Simulation summary

At the PBEsol on HSE06 geometries level, Al on Zr's site next to Y on Zr's site in monoclinic ZrO2 (space group P21/c) (charge -1, spin 1/2, about C1 symmetry, nucleus: Zr with 7 O at 2.05 to 2.28 Å, 6.76 Å from the atom with the most spin) (remark: this charge is never the stable one; the isotropic part is numerically unsure by about 3 MHz; the isotropic part lacks core polarization) shows an isotropic ⁹¹Zr hyperfine coupling a of -1.79 MHz.